* monoclinic CoO6V2: r²SCAN+U density 4.24 g/cm³, energy above competing phases -4 meV/atom
* As2Au3Pt9Sb14Y3Zr9 (R3): DFT (r2SCAN) shear modulus 47 GPa, Young's modulus 125 GPa
* PbSb2O6-type CaO6Sb2 (P-31m), carriers: electrons: a thermal average over PBEsol's bands (fitted to HSE06's) electrons' conductivity mass on HSE06's bands 0.419 mₑ
* Li4ZnP2 (Cc): r²SCAN+rVV10 density 2.60 g/cm³, energy above competing phases 9 meV/atom, cohesive energy 2.90 eV/atom
* Gd5O12Y3 (I212121): DFT (r2SCAN) volume 15.4 Å³/atom
* TaW (Cmmm), (010)-oriented surface: DFT (r2SCAN) surface energy 3.14 J/m2
* Br19LiRb4Sn8Te (P2): HSEsol volume 31.6 Å³/atom
* IrO6RbTa (Imm2): DFT (r2SCAN) bulk modulus 114 GPa
* LiCaTiTaO6 (P42/n), gap: G0W0, wavelength: 365, pitch: 164, height: 292: Meep, on r²SCAN with the gap of G₀W₀@r²SCAN efficiency of a flat lens's zone at 365 nm 74 %
* O6Pt2Ti (P-31m): hybrid DFT (HSE06) calculated band gap 2.24 eV
* Ag3Mn (P4/mmm), (001)-oriented surface: DFT (r2SCAN) surface energy 1.09 J/m2
* Cs2GeO3 (C2/m): DD-RSH-CAM with spin-orbit coupling calculated excess of the least direct gap over the band gap by DD-RSH-CAM 0.04 eV
* Au2CuTaTe4 (P31): DFT (r2SCAN) volume 29.4 Å³/atom
* Mg3Cd5Se16 (R-3): hybrid DFT (HSE06) calculated least direct gap 2.13 eV
* SSe2 (P21/c): DFT (r2SCAN) energy of formation 0.04 eV/atom
* B4CrNO6 (P63mc): r²SCAN+U net moment 0.00 μB/atom